r2SCAN meta-GGA gives Ba<sub>2</sub>Pd<sub>6</sub>GaB (R-3m, #166) a Ga 4p electron count per atom (filled states) of 2.4, a Ga 4p-band center vs. E<sub>F</sub> (occupied states) of -2.68 eV, a B 2p electron count per atom (filled states) of 2.5 and a B 2p-band center vs. E<sub>F</sub> (occupied states) of -4.09 eV.
r2SCAN+U predicts that Y<sub>2</sub>NiB<sub>4</sub>O<sub>10</sub> (P2<sub>1</sub>/c, #14) has an O 2p electron count per atom (filled states) of 4.9 and an occupied O 2p band center relative to the valence band maximum of -3.48 eV.